Calculated properties

formula; symmetry; case; functional; remark; result
MgCd3S2Se2; R3m; at 4.5 GPa; PET-OMat-S (machine-learned potential); -; mean atomic volume 25 Å³ per atom
PbSn₃Cs₄Sb₄; #156; -1.6% (101̄0) biaxial strain; SevenNet-0 (machine-learned potential); -; "total energy per atom referenced to zero strain 1.187 meV per atom; direction-averaged in-plane stress σ_ip (positive for tension) -0.288 GPa"
GaAlCdSe₂Te₂; #5; -; DFT (LDA); -; harmonic average of the effective mass of holes over crystal directions 0.283 m_0
AlBiS₃; #11; -; PBE0; -; computed bandgap 2.8 eV
Zn₂AuMg; #139; -; DFT (PBEsol); without LO-TO splitting; highest-frequency Γ mode without LO–TO splitting 267 cm⁻¹
wurtzite Si₀.₅Ge₀.₅; -; -; rSCAN; -; mean atomic volume 21 Å³ per atom
ordered In₀.₅Al₀.₅Sb; #115; +0.8% (001) biaxial strain; hybrid DFT (HSE06); -; perpendicular strain ε_⊥ along the (001) normal -0.796 %
Zn2SnSiAs4; I-42m; -; PET-OMAD-S (machine-learned potential); without LO-TO splitting; highest-frequency Γ mode without LO–TO splitting 397 cm⁻¹